According to r²SCAN, an In atom (bonded to 6 O; 2.81 Å from the defect) at an O vacancy holding two H (charge +2; as one H on metal and a hydroxyl; the missing O was bonded to 3 In and 1 Zn; nearest metals In at 2.1 Å, In at 2.1 Å, In at 2.6 Å, Zn at 2.7 Å and Ga at 3.2 Å) in amorphous InGaZnO4 (cooled at 3 K/ps) (remark: such values missed their lab check, which had only other elements; a learned potential made the glass) has a ¹¹⁵In C_Q of 168 MHz and an EFG asymmetry parameter η of 0.70.